bare Co(0001) surface, dicarbonyl(cyclopentadienyl)cobalt adsorbed on a full inhibitor layer of (dimethylamino)trimethylsilane (bound by SiMe3(NMe2) → SiC5H14N* + ½ H2; 2.0 per nm²), 1.47 nm² supercell by transition-state theory on rev-vdW-DF2//r²SCAN+rVV10 (remark: not checked against measurements; with estimated vibrations) -> Arrhenius activation energy Ea,des for desorption of the intact molecule, T = 250 °C 1.59 eV, base-10 logarithm of the rate constant for desorption of the intact molecule in s⁻¹ at 150 °C -0.3, base-10 logarithm of the rate constant for desorption of the intact molecule in s⁻¹ at 250 °C 3.3, base-10 logarithm of the rate constant for desorption of the intact molecule in s⁻¹ at 350 °C 5.8
amorphous Si2N2O with 1.7 NH2, 3.4 OH and 3.4 NH per nm², tetrakis(dimethylamido)hafnium adsorbed on a full inhibitor layer of (dimethylamino)trimethylsilane (bound by SiMe3(NMe2) + H* → SiC3H9* + C2H7N; 2.5 per nm²), less one molecule per cell,, 1.18 nm² cell by transition-state theory on r²SCAN+rVV10 (remark: not checked against measurements; one patch of a glass that a learned potential made; the slab has a lower form; with estimated vibrations) -> Arrhenius activation energy Ea,des for desorption of the intact molecule, T = 250 °C 0.72 eV, log10(ν_des / s⁻¹) for desorption of the intact molecule at 250 °C 19.1, base-10 logarithm of the rate constant for desorption of the intact molecule in s⁻¹ at 150 °C 10.5, base-10 logarithm of the rate constant for desorption of the intact molecule in s⁻¹ at 250 °C 12.2